First-principles data

Crystal  Symmetry  System  Theory  Result
Ra2SiS4  P21/m  -  DFT (r2SCAN)  average volume per atom 29.1 Å3/atom
LaBiCl6  #174  Ca-for-La substitution (CaLa)  the study of a defect (r²SCAN+rVV10, against HSE06's band edges, with one trapped carrier's self-interaction removed)  E_form (mid-gap Fermi level, growth conditions favoring the defect) 0.40 eV
GaAs (0.6 µm, 1e15 cm⁻³ doping)  -  -  VASP (mBJ)  reverse breakdown voltage 21.4 V; electron ionization threshold energy 2.98 eV
LuTa7Rh2  P4/mmm  (001) surface  DFT (r2SCAN)  E_surf 1.81 J m-2
BaSi (barium monosilicide)  #63  -  r²SCAN+rVV10  total magnetic moment per atom 0.00 μ_B/atom
HfNF  #70  -  hybrid DFT (HSE06)  calculated band gap 4.13 eV
Na2BeH4  #11  -  r²SCAN+rVV10  formation energy per atom -0.31 eV atom⁻¹
TiTeSe4  #12  -  optB86b-vdW  average volume per atom 25.7 Å3/atom
BaAgAs  #129  -  r²SCAN+rVV10  theoretical density 6.59 g/cm3; E_compound − E_competing phases 119 meV atom⁻¹; E_coh per atom 3.65 eV atom⁻¹; electronic density of states at the Fermi level N(E_F) 0.02 per eV per atom
ScAlAs2  #122  -  HSE06+D3  calculated band gap 1.92 eV
SiC: 4H-SiC with 2 N added and 3 C removed, in charge state +2, structure ab137f  -  -  DFT (r2SCAN)  net change in energy since the start -0.13 eV
NdPt4Ge12  Im-3  -  DFT (r2SCAN)  formation energy per atom -0.39 eV atom⁻¹
brownmillerite Sr2ScGaO5  -  -  DFT (r2SCAN)  average volume per atom 14.2 Å3/atom
InP with 9×10¹⁴ cm⁻³ Zn at +0.53% strain  -  -  VASP (r²SCAN)  impurity ionization energy 38.8 meV; root mean square (RMS) radius 2.61 nm; freeze-out temperature T_f 72.2 K
hole carrier in rutile-phase GeO2 with applied lattice strains of +3% and +3%  -  -  VASP (tuned hybrid, single points)  E_ST 0.148 eV; hopping activation energy E_a 0.313 eV; optical detrapping energy 1.68 eV
cubic Th3P4-type titanium(IV) nitride  -  -  DFT (r2SCAN)  formation energy per atom -1.48 eV atom⁻¹
LaTi3SnSb3  #69  -  DFT (r2SCAN)  weighted surface energy of the Wulff shape 0.74 J m-2; Wulff area ratio A_{hkl}/A_total for the dominant form 57 %; flatness of the Wulff construction 2.42; elongation of the Wulff polyhedron 1.05; Wulff crystal sphericity 0.78; E_form (5 nm NP) -0.572 eV atom⁻¹
Y2HgO4  #164  -  DFT (r2SCAN)  average volume per atom 15.8 Å3/atom
NaTlO2  R-3m  -  DFT (r2SCAN)  theoretical density 8.02 g/cm3; E_compound − E_competing phases -151 meV atom⁻¹; E_coh per atom 3.42 eV atom⁻¹
B2 iron monosilicide  -  -  DFT (PBE)  average volume per atom 10.5 Å3/atom
Sr3Pd2As2  #71  -  DFT (r2SCAN)  average volume per atom 27.5 Å3/atom
(110)-oriented GaAs covered with 1-plane Si, then H, then Au  -  -  DFT (PBEsol)  log₁₀ D(E_midgap) 13.78 per eV and cm²; interfacial work of separation 0.825 J m-2
Hf3Nb3Sn2  #155  -  DFT (r2SCAN)  formation energy per atom -0.21 eV atom⁻¹
YCu4Al8  #139  -  DFT (r2SCAN)  formation energy per atom -0.34 eV atom⁻¹